Calculated properties

otherwise clean Si(001)-2×1 with one Ge atom substituted at the nearest equivalent top-layer site that is not bonded to the site, reaction BH2* → BH* + H* (decomposition of an adsorbed fragment; the group's H moves to a surface Si atom that is three or more bonds from its site, and its B atom bonds to a surface Si atom that is two bonds from its site) at the two atoms of one dimer (Si-BH2 and Si-H), 2.36 nm² surface cell
functional: r2SCAN+rVV10
remark: this method missed its lab check on barriers; a bare dimer is flat rather than buckled in some state; a spin crossing wasn't calculated; a structure isn't fully relaxed; the surface rearranged as it relaxed
activation barrier: 1.77 eV
reverse barrier: 2.38 eV

SiMe3(NMe2) adsorbed on bare amorphous InGaZnO4, molecular adsorbate, areal density 0.86 nm⁻²
functional: HSE06-D3//r2SCAN+rVV10
remark: not checked against measurements; one small patch, and a learned potential made the glass
adsorption energy (negative if bound): -1.97 eV

amorphous In-Ga-Zn oxide (In:Ga:Zn = 3:1:1), In atom (bonded to 5 O; to 6 O without the defect; 2.19 Å from the defect) at an O vacancy (charge +2; the missing O was bonded to 3 In; nearest metals In at 2.1 Å, In at 2.2 Å, In at 2.3 Å, In at 3.2 Å and In at 3.3 Å)
functional: LAK on r2SCAN geometries
remark: such values missed their lab check, which had only other elements; a learned potential made the glass
quadrupole coupling C_Q of ¹¹⁵In: -248 MHz

gas-phase dissociative ionization e⁻ + i-C4H10 → tBu + H⁺ + 2 e⁻, parent molecule: isobutane
functional: B2GP-PLYP-D3(BJ)//ωB97X-D3(BJ)
remark: this method's mean absolute error is over its lab check's limit
thermochemical threshold energy at 0 K: 17.55 eV

c-boron nitride, boron-site molybdenum
functional: DD-RSH-CAM
emission width at 300 K (hole capture at charge 0): 0.57 eV

surface step CHC(C)O* + O* → CC(C)O* + OH* on the (10-15) face of ruthenium
functional: RPBE//rev-vdW-DF2
remark: not checked against measurements
reaction energy (each species adsorbed separately): 0.37 eV

low quartz (silicon(IV) oxide), germanium–germanium complex (Ge(Si)–Ge(Si)), charge -1, spin 1/2, about C1 symmetry, nucleus: Ge with 4 O at 1.79 to 1.92 Å, part of the defect and with the most spin
functional: PBEsol on HSE06 geometries
remark: this charge is never the stable one; the isotropic part lacks core polarization
isotropic ⁷³Ge hyperfine coupling a: -586 MHz
axial ⁷³Ge hyperfine coupling b (A∥ = a + 2b): -9.22 MHz

gaseous MoCp2Me2, name: bis(cyclopentadienyl)dimethylmolybdenum
functional: ωB97M-V//ωB97X-D3(BJ)
Mo 4d share of the orbital emptied by vertical ionization: 76 %
C 2p share of the orbital emptied by vertical ionization: 18 %
root-mean-square radius of the orbital emptied by vertical ionization: 1.6 Å

Si(111) surface with all other surface sites capped by H, reaction GeH4(g) → GeH3* + H* (dissociative adsorption) at two neighbouring top atoms (bare Si and bare Si), 1.15 nm² surface cell
functional: r2SCAN+rVV10
Ge-Si distance at the transition state (a bond that the reaction forms): 3.44 Å
H-Si distance at the transition state (a bond that the reaction forms): 1.76 Å
Ge-H distance at the transition state (a bond that the reaction breaks): 1.69 Å
lower bound on the transition state's imaginary frequency: 60 cm-1

AlN(10-10) with 1 ML NH2 atop surface Al and 1 ML H atop surface N (one per site), band of the twist of NH2 bonded to Al and Hf (mixed with the wag of NH2 bonded to Al and Hf; one mode per cell) at the reacting site after the step N-H* + Hf(NMe2)4 → N-Hf(NMe2)3* + HNMe2, cell area 0.9 nm²
functional: PBEsol
remark: not checked against measurements; the product may have lower forms
infrared intensity (per cell, field normal to the surface): 17 km/mol

self-adatom on the (311) surface of face-centered cubic copper, ideal bulk termination
functional: r²SCAN
remark: not checked against measurements
formation energy (against the bulk): 0.23 eV

H3PO4-assisted Si(NH2)(OH)2-NHSiH3 + H2O reaction (aqueous Si–N cleavage, silicon nitride cluster model), 3 added explicit waters, c(etchant) = 1 mol/L, along the associative path
functional: LC-ωPBE-D3(BJ)/SMD//B3LYP-D4
remark: this method missed its lab check
Gibbs energy of the reactant complex relative to the separated reactants (25 °C): -18.6 kJ/mol
Gibbs energy of the first transition state relative to the separated reactants (Si-O forms, 25 °C): 16.4 kJ/mol
Gibbs energy of the first intermediate relative to the separated reactants (adduct, 25 °C): -10.2 kJ/mol
Gibbs energy of the second transition state relative to the separated reactants (H transfer, 25 °C): -0.4 kJ/mol
Gibbs energy of the second intermediate relative to the separated reactants (adduct, 25 °C): -3.6 kJ/mol
Gibbs energy of the third transition state relative to the separated reactants (H transfer, 25 °C): -2.4 kJ/mol

InP(110) slab, initially bare, with H surface coverage of 16.3 atoms per square nanometre, 1.47 nm² surface cell
functional: r2SCAN+rVV10
remark: a rebuilt layer, which a real surface needn't reach; this method missed its lab check on level shifts
highest occupied level of the slab's upper half (relative to vacuum): -4.39 eV
lowest unoccupied level of the slab's upper half (relative to vacuum): -2.28 eV

polar orthorhombic (Pca21) HfO2, clamped to the polar phase's (101) plane at -3% biaxial strain, in its own lowest orientation
functional: r²SCAN
remark: not checked against measurements
shortest edge of the pseudocubic cell: 4.879 Å
middle edge of the pseudocubic cell: 5.054 Å
longest edge of the pseudocubic cell: 5.246 Å

formation of Ta(CH3)(NH2)Cl2* and CH4* from Ta(CH3)2(NH2)Cl2* and H* on the nitrogen-terminated (10-11) facet of ε-TaN
functional: RPBE//rev-vdW-DF2
activation barrier from the separately adsorbed reactants: 1.42 eV

aqueous conversion of [TaF4(OH)2]⁻ (octahedral, singlet) to [TaOF4(H2O)]⁻ (octahedral, singlet), balancing H2O in the liquid state
functional: PBE0-D3(BJ)/SMD//B3LYP-D4 with no outer waters
remark: not checked against measurements
standard Gibbs energy change at 25 °C: 9.6 kJ/mol